PBEsol (partly with r²SCAN force constants) + T-matrix and Boltzmann transport predicts that beryllium substituting for carbon in 4H-SiC [P63mc] (4H structure, k site of the C sublattice, defect charge -2, phonon-carrier scattering excluded, isotropic average) (remark: the same calculation in r2SCAN missed its lab check on dopants that give free carriers; the defect's scattering is probably a little low; the change in the bonds probably reaches beyond the atoms calculated) has a lattice thermal conductivity at 300 K for a defect concentration of 1 × 10¹⁷ cm⁻³ of 425 W/(m K), a lattice thermal conductivity at 300 K for a defect concentration of 1 × 10¹⁸ cm⁻³ of 420 W/(m K), a phononic thermal conductivity at 300 K with 1 × 10¹⁹ defects per cubic centimetre of 383 W/(m K), a κL at 300 K with 1 × 10²⁰ defects/cm³ of 250 W/(m K) and a lattice thermal conductivity (LTC) with 1 × 10^21 defects/cm^3 at T = 300 K of 109 W/(m K).